Calculated properties

At the r2SCAN on HSE06 geometries level, N on As's site next to a vacancy of As in zinc-blende GaAs (F-43m) (charge 0, spin 1/2, about C1 symmetry, nucleus: As with 4 Ga at 2.43 to 2.56 Å, 2.56 Å from the atom with the most spin) (remark: this charge is never the stable one; the isotropic part lacks core polarization; in a test radical the isotropic part was over 25% off the all-electron value) shows an isotropic ⁷⁵As hyperfine coupling a of 164 MHz and an axial ⁷⁵As hyperfine coupling b (A∥ = a + 2b) of 21.5 MHz.